Calculated properties

* Sr2Pd4In3Bi in P-4m2: r²SCAN intensity reflection coefficient at 450 nm 45 %, intensity reflection coefficient at 550 nm 70 %, intensity reflection coefficient at 633 nm 75 %, intensity reflection coefficient at 650 nm 76 %
* hexagonal W4Fe3 in P6/mmm: r²SCAN stiffness coefficient c11 400 GPa, stiffness coefficient c12 259 GPa, stiffness coefficient c13 122 GPa, stiffness coefficient c33 500 GPa, stiffness coefficient c44 94.1 GPa
* trigonal Sr10(AsO4)6S in P-3: r²SCAN E(VB) − E(VB−1) 0.00 eV
* tetragonal Nb5GaSn2 in I4/mcm: r²SCAN abs. cross section per particle volume (small sphere in water, 400–700 nm) 13 μm²/μm³, abs. cross section per particle volume (small sphere in water, 700–1350 nm) 4.7 μm²/μm³